Simulation summary

We ran B3LYP-D4/C-PCM with 12 explicit outer waters on aqueous-phase [Ni(C$_{2}$H$_{4}$NO$_{2}$)(H$_{2}$O)$_{4}$]+ (octahedral, triplet, ligand bound by 1 O on N and 1 carbonyl O, protonated at amide N; ligand, in any protonation state: acetohydroxamate) and found that its mean bond length from Ni to the ligand's O on N is 2.048 Å, its mean bond length from Ni to the ligand's carbonyl O is 2.078 Å, its average Ni–OH₂ bond length is 2.108 angstrom, its number of H-bonds donated to outer-shell waters is 9 and its number of H-bonds accepted from outer-shell waters is 5.